DFT results

baddeleyite-type hafnia, Nb_Hf–Va_O center, charge 0, spin 1/2, on the O site with 4 Hf at a mean 2.20 Å, about C1 symmetry, nucleus: Hf with 7 O at 2.04 to 2.24 Å, 3.4 Å from the atom with the most spin / r2SCAN on HSE06 geometries / spin density integrated over the atom's Voronoi cell 0.006 electrons